{"formula": "bare Mo(110)", "case": "surface Mo atom (bonded to 10 Mo, and to Cl of the adsorbate; level with the adsorbate-free surface's top heavy atom; one of 5 alike) beside the adsorbed product of the step MoO2Cl* → MoO2* + Cl* (earlier: MoO2Cl2 dissociates at its bond to Cl), coverage 0.89 per nm²", "xc": "PBEsol ΔSCF on r²SCAN+rVV10 geometries", "remark": "its lab check passed, but had no case like this; the product may have lower forms", "Mo 3d5/2 core-level binding energy (CLBE, Fermi-level reference, aligned to one measured peak) [eV]": 227.73, "ΔBE(Mo 3d5/2) vs. the substrate peak [eV]": -0.17}